Computed values

Rb2I3BrF2 in I4mm; HISS; me*: 0.42 m_0